DFT results

A Ga atom (bonded to 4 O at 1.80 to 1.92 Å) in a-GaZnO (Ga:Zn = 1:1) (quenched sample no. 6, free of defects) was studied in HSE06 on r2SCAN geometries (remark: such values missed their lab check; a learned potential made the glass), where its C_Q(⁷¹Ga) equals -15.0 MHz.
A Ga atom (neighbours O at 1.81, 1.84 and 1.91 Å; H at 1.56 Å; nearest metal In at 3.19 Å; 1.56 Å from the defect) at an O vacancy holding two H (charge 0; as two H on metals; the missing O was bonded to 3 Ga; nearest metals Ga at 2.1 Å, Ga at 2.3 Å, Ga at 2.9 Å, Zn at 3.0 Å and Ga at 3.2 Å) in amorphous phase of In-Ga-Zn-O with 1:4:1 cation stoichiometry was studied in LAK on r2SCAN geometries (remark: such values missed their lab check; a learned potential made the glass; includes a lasting rearrangement of the glass), where its C_Q(⁷¹Ga) equals 23.1 MHz and its asymmetry η$_{Q}$ of the quadrupole coupling tensor equals 0.79.
A Ga atom (bonded to 4 O and 1 H; to 5 O without the defect; 1.74 Å from the defect) at an O vacancy holding one H (charge +1; as H on metal; the missing O was bonded to 3 Ga; nearest metals Ga at 1.7 Å, Ga at 1.9 Å, Ga at 2.2 Å, In at 3.2 Å and Ga at 3.7 Å) in amorphous In-Ga oxide (In:Ga = 1:2) was studied in DFT-r2SCAN (remark: such values missed their lab check; a learned potential made the glass; includes a lasting rearrangement of the glass; the sign means little, as η is near 1), where its C_Q(⁷¹Ga) equals 15.1 MHz and its asymmetry η$_{Q}$ of the quadrupole coupling tensor equals 0.95.
Within LAK on r2SCAN geometries, a Ga atom (bonded to 4 O; 2.24 Å from the defect) at interstitial H (charge -1; as a hydroxyl; nearest metals Zn at 2.2 Å, Ga at 2.2 Å, In at 2.7 Å, Zn at 2.8 Å and Ga at 3.1 Å) in amorphous phase of In-Ga-Zn-O with 1:2:1 cation stoichiometry (remark: such values missed their lab check; a learned potential made the glass; metals trap two of the electrons, and in HSE06 such forms are almost never as stable as charge +1) is found to have a C_Q(⁷¹Ga) of -19.4 MHz.
A Ga atom (bonded to 4 O; 3.60 Å from the defect) at interstitial H (charge -1; as H on metal; nearest metals Ga at 1.6 Å, Ga at 2.5 Å, Ga at 3.0 Å, Ga at 3.2 Å and Ga at 3.3 Å) in amorphous Ga2O3 was studied in LAK on r2SCAN geometries (remark: such values missed their lab check; a learned potential made the glass; usually not the lowest form at this charge; includes a lasting rearrangement of the glass), where its C_Q(⁷¹Ga) equals 9.1 MHz.
Within LAK on r2SCAN geometries, a Ga atom (bonded to 4 O; 3.59 Å from the defect) at an O vacancy with one H 2.6 Å away (charge -1; as H on metal; the missing O was bonded to 4 Zn; the metals nearest to the vacant site are Zn at 1.5 Å, Zn at 1.6 Å, Zn at 1.8 Å, Zn at 2.1 Å and Zn at 3.5 Å) in a-GaZnO (Ga:Zn = 1:2) (remark: such values missed their lab check; a learned potential made the glass; metals trap two of the electrons, and in HSE06 such forms are almost never as stable as charge +1) is found to have a C_Q(⁷¹Ga) of 10.4 MHz.
Within LAK on r2SCAN geometries, a Ga atom (with a share of the trapped electrons; neighbours O at 1.88, 1.92 and 2.06 Å; nearest metal Zn at 2.41 Å; 2.23 Å from the defect) at an O vacancy (charge 0; the missing O was bonded to 2 Ga and 2 Zn; nearest metals Zn at 2.1 Å, Ga at 2.2 Å, Ga at 2.2 Å, Zn at 2.3 Å and Ga at 3.5 Å) in a-GaZnO (Ga:Zn = 2:1) (remark: such values missed their lab check; a learned potential made the glass) is found to have a C_Q(⁷¹Ga) of 31.4 MHz and an asymmetry η$_{Q}$ of the quadrupole coupling tensor of 0.85.
Within LAK on r2SCAN geometries, a Ga atom (bonded to 5 O; 3.30 Å from the defect) at interstitial H (charge -1; as a hydroxyl; nearest metals Zn at 2.3 Å, Zn at 2.5 Å, Zn at 2.5 Å, Zn at 2.6 Å and Zn at 2.9 Å) in amorphous In-Ga-Zn oxide (In:Ga:Zn = 1:1:4) (remark: such values missed their lab check; a learned potential made the glass; metals trap two of the electrons, and in HSE06 such forms are almost never as stable as charge +1; includes a lasting rearrangement of the glass) is found to have a C_Q(⁷¹Ga) of 18.0 MHz.
Within DFT-r2SCAN, a Ga atom (bonded to 4 O; to 5 O without the defect; 2.06 Å from the defect) at an O vacancy (charge +2; the missing O was bonded to 2 In and 1 Ga; nearest metals Ga at 2.1 Å, In at 2.4 Å, In at 2.4 Å, In at 3.5 Å and Ga at 3.7 Å) in amorphous phase of In-Ga-Zn-O with 3:2:1 cation stoichiometry (remark: such values missed their lab check; a learned potential made the glass) is found to have a C_Q(⁷¹Ga) of 18.2 MHz and an asymmetry η$_{Q}$ of the quadrupole coupling tensor of 0.57.
A Ga atom (bonded to 4 O at 1.82 to 1.92 Å) in a-InGaO (In:Ga = 2:1) (quenched sample no. 7, free of defects) was studied in HSE06 on r2SCAN geometries (remark: such values missed their lab check; a learned potential made the glass), where its C_Q(⁷¹Ga) equals 23.1 MHz.
Within HSE06 on r2SCAN geometries, a Ga atom (bonded to 4 O at 1.82 to 1.86 Å) in amorphous In-Ga oxide (In:Ga = 1:5) (defect-free, quenched sample 4) (remark: such values missed their lab check; a learned potential made the glass) is found to have a C_Q(⁷¹Ga) of 28.5 MHz.
A Ga atom (bonded to 4 O; 3.73 Å from the defect) at an O vacancy with one H 3.7 Å away (charge -1; as H on metal; the missing O was bonded to 2 Ga and 1 Zn; the metals nearest to the vacant site are Zn at 1.4 Å, In at 1.9 Å, Zn at 2.3 Å, Ga at 3.0 Å and Zn at 3.3 Å) in amorphous phase of In-Ga-Zn-O with 1:1:2 cation stoichiometry was studied in HSE06 on r2SCAN geometries (remark: such values missed their lab check; a learned potential made the glass; metals trap two of the electrons, and in HSE06 such forms are almost never as stable as charge +1), where its C_Q(⁷¹Ga) equals -11.3 MHz.